Calculated properties

| formula | symmetry | case | theory | result |
|---|---|---|---|---|
| ordered Hf0.8Zr0.2Se2 | No. 12 | two-dimensional structure, 1 monolayer | HISS | calculated bandgap 1.58 eV |
| ZnSiO3 | Pnc2 | (010) surface, 14.4 Å film | optB88-vdW | ionization potential 6.74 eV |
| In2TeS4 | No. 87 | neutral V_In center, supercell of 28 atoms | r²SCAN | total magnetic moment per cell 3 Bohr magnetons; highest spin magnetic moment among all atomic sites 0.201 Bohr magnetons |
| HfCoGe | P4/nmm | neutral Ge vacancy, 24-atom cell | WC | density of states within about 0.4 eV of the Fermi energy 0.714 states/eV per atom |